First-principles data

Ru(0001), with a quarter layer of O in hcp hollows (2×2), surface Ru atom (bonded to 9 Ru, and to Cl and Ti of the adsorbate; 1.2 Å below the adsorbate-free surface's top heavy atom) beside intact adsorbed TiCl4, coverage 0.99 per nm²; r2SCAN ΔSCF on r2SCAN+rVV10 geometries (remark: its lab check passed, but had no case like this; partly dissociated, with a bond stretched by over 18%; at best metastable, as a reacted form is lower; a bond of the surface opens); core-level Ru 3d5/2 binding energy (from the Fermi level, calibrated to one measured line): 279.79 eV; core-level Ru 3d5/2 binding-energy shift (relative to the substrate's own line): -0.21 eV; initial-state part of the Ru 3d5/2 shift (relative to the substrate's own line): -0.20 eV; final-state (screening) part of the Ru 3d5/2 shift (relative to the substrate's own line): -0.01 eV